Simulation summary

Within DFT (r2SCAN), an O atom (bonded to 3 In; to 4 In without the defect; 3.02 Å from the defect) at an O vacancy holding two H (charge +2; as one H on metal and a hydroxyl; the missing O was bonded to 1 In, 1 Ga and 1 Zn; nearest metals Ga at 1.8 Å, Zn at 2.1 Å, In at 2.1 Å, Ga at 3.0 Å and Zn at 3.6 Å) in amorphous In-Ga-Zn oxide (In:Ga:Zn = 2:1:1) (remark: not checked against measurements; a learned potential made the glass; includes a lasting rearrangement of the glass; without the cell's charged background, about 0.2 eV higher per unit of positive charge; with the core hole its sign may differ) is found to have an O 1s XPS binding energy shift (initial-state approximation) referenced to the mean of all O sites in the defect-free film of -0.10 eV and an O 1s binding energy shift in the initial-state approximation, relative to the same atom without the defect of -0.09 eV. Within DFT (r2SCAN), an O atom (neighbours Ga at 1.86 Å (which has 4 O), Zn at 1.95 Å (3 O), Zn at 2.00 Å (4 O), Zn at 2.02 Å (4 O); 3.37 Å from the defect) at an O vacancy (charge +1; the missing O was bonded to 4 Zn; nearest metals Zn at 1.8 Å, Zn at 1.9 Å, Zn at 2.4 Å, Zn at 3.0 Å and Zn at 3.1 Å) in amorphous Ga-Zn mixed oxide with a molar Ga-to-Zn ratio of 1:5 (remark: not checked against measurements; a learned potential made the glass; this form is never the stable one in HSE06) is found to have an isotropic hyperfine interaction constant of the ¹⁷O nucleus of -33.3 MHz, a smallest-magnitude ¹⁷O A-tensor principal component of -26.0 MHz, a principal ¹⁷O hyperfine coupling constant of intermediate magnitude of -26.0 MHz and a largest-magnitude ¹⁷O A-tensor principal component of -47.8 MHz. Within DFT (r2SCAN), GaAs (F-43m) with Ge on 3.7% of the As sites (8.1×10²⁰ cm⁻³) (periodic array of neutral dopants, at the undoped r2SCAN lattice) is found to have a mean linear strain ε<sub>lin</sub> if the fixed-cell constraint were released of 0.027 % and a solute lattice expansion coefficient (linear strain per solute number density) of 0.33 Å^3. Within LAK on r²SCAN geometries, an O atom (bonded to 3 In and 1 Zn; 3.40 Å from the defect) at interstitial H (charge -1; as a hydroxyl; nearest metals In at 2.5 Å, Ga at 2.6 Å, Ga at 2.7 Å, In at 2.8 Å and Ga at 2.9 Å) in amorphous InGaZnO4 (remark: such values missed their lab check; a learned potential made the glass; metals trap two of the electrons, and in HSE06 such forms are almost never as stable as charge +1) is found to have a ¹⁷O quadrupolar coupling constant C_Q of 2.69 MHz. Within r²SCAN with semicore states, an O atom (bonded to 1 In, 1 Ga and 1 Zn at 1.83 to 2.08 Å) in amorphous phase of In-Ga-Zn-O with 1:1:4 cation stoichiometry (quenched structure 1, no defects) (remark: such values missed their lab check; a learned potential made the glass; the sign means little, as η is near 1) is found to have a ¹⁷O quadrupolar coupling constant C_Q of 4.23 MHz. Within CCSD(T)//ωB97X-D3(BJ), the gas-phase ion-pair formation e⁻ + MoCpBr → MoBr⁺ + Cp⁻ + e⁻ (remark: not checked against measurements) is found to have a thermochemical threshold at 0 K of 10.28 eV. the WC-type WC (11-21) twin boundary was studied in DFT (r2SCAN) (remark: not checked against measurements), where its ideal fracture energy referenced to plain, relaxed crystal surfaces equals 6.26 J/m2 and its bulk W<sub>sep</sub> on the GB planes equals 9.06 J/m2. A Si atom (bonded to 4 H) of intact adsorbed SiH4 on half-monolayer (2×1) phase of O in triply coordinated sites on Mo(110) (surface coverage 0.89 nm⁻²) was studied in r²SCAN ΔSCF on r²SCAN+rVV10 geometries (remark: its lab check passed, but had no case like this; at best metastable, as a reacted form is lower), where its BE(Si 2p3/2) relative to the Fermi edge with single-line experimental calibration equals 100.44 eV. Within a collision-limit estimate on PBE0-D3(BJ), the gas-phase reaction BMe2(NEtMe) → BMe2 + NEtMe (remark: not checked against measurements) is found to have a maximum possible log10 k∞ at 200 °C, k∞ in s⁻¹ of -34.1, a maximum possible log10 k∞ at 300 °C, k∞ in s⁻¹ of -24.6 and a maximum possible log10 k∞ at 400 °C, k∞ in s⁻¹ of -17.9. CrB-type AlZr (Cmcm, No. 63) ((111) single crystal, transport along [10-1], fully diffuse surface scattering (p = 0)) was studied in r²SCAN + a Boltzmann size-effect model (remark: not checked against measurements; its bulk resistivity comes from a calculation that missed its lab check), where its resistivity of a 5 nm wide square wire at 295 K equals 68.1 μΩ cm, its resistivity of a 10 nm wide square wire at 295 K equals 49.5 μΩ cm and its resistivity of a 20 nm wide square wire at 295 K equals 40.5 μΩ cm. Within DD-r²SCAN, B on Si's site in alpha-quartz SiO2 (P3221) (net spin 2 μB at charge +1 and 1 μB at charge 0, in a metastable form at charge 0) (remark: the same atoms are lower as another defect; such barriers missed their lab check, and real ones can be far lower) is found to have a classical h⁺ capture barrier (CCD curve crossing, q<sub>initial</sub> = 0) of 0.02 eV and a non-radiative hole-capture barrier by Marcus theory, starting from charge state 0 of 0.00 eV. Within HSE06 ΔSCF on r²SCAN+rVV10 geometries, a surface Ti atom (bonded to 5 O, and to O of the adsorbate; 0.6 Å below the adsorbate-free surface's top heavy atom) beside intact adsorbed MoO2Cl2 on clean anatase TiO<sub>2</sub>(101) surface (surface coverage 0.86 nm⁻²) (remark: its lab check passed, but had no case like this; partly dissociated, with a bond stretched by over 18%; less sure for a transition metal in a compound) is found to have a Ti 2p3/2 relative binding energy (substrate line set to zero) of 0.03 eV. a polar o-phase (Pca21) HfO<sub>2</sub> (010) film with 6 layers of metal ions and vacuum on both sides (clean (2×1) slab, [001] polar axis) was studied in PBEsol on r²SCAN+rVV10 geometries (remark: not checked against measurements), where its specific surface energy (mean of both faces) equals 1.77 J/m2, its energy measured from that of the bulk P21/c monoclinic structure equals 544.6 meV per cation, its energy of the uncleaved crystal above the bulk monoclinic phase (space group P21/c) equals 60.0 meV per cation and its abs(E<sub>vac</sub>(top face) − E<sub>vac</sub>(bottom face)) equals 0.03 eV. the V_O-2H complex in a-InGaZnO with In:Ga:Zn = 2:1:3 (avg. over sites) was studied in DD-PBE0 (remark: a learned potential made the glass; not checked against measurements), where its (2+/0) transition level below the conduction band equals -0.39 eV and its E<sub>c</sub> − E(+2/0), both charge states taken after any downhill hop equals -0.37 eV. Within CCSD(T)//ωB97X-D3(BJ), the dissociative attachment process e + TeO<sub>2</sub>Cl → O⁻ + TeOCl in the gas phase (remark: not checked against measurements) is found to have a thermochemical threshold at 0 K of 0.96 eV. O interstitial at the asymmetric Σ75 (3 -4 0)/(2 -11 10) grain boundary in bcc W (52.2°) (number 15 of 117 candidate sites, most stable first, ranked by a machine-learned force field, solute areal density 0.66 nm⁻²) was studied in RPBE (remark: not checked against measurements), where its segregation energy E<sub>seg</sub>, referenced to the lowest-energy site in bulk W (negative means segregation is favorable) equals -2.43 eV.